First-principles data

- beta-gallium(II) selenide [P6_3/mmc], temperature: 300, carriers: holes, doping: 19: r2SCAN AMSET peak σS² along the most favorable axis divided by σS² along the least favorable axis at equal p-type doping and 300 K 5.4, DP constant for holes 3.3 eV, optical dielectric constant (AMSET input) 6.9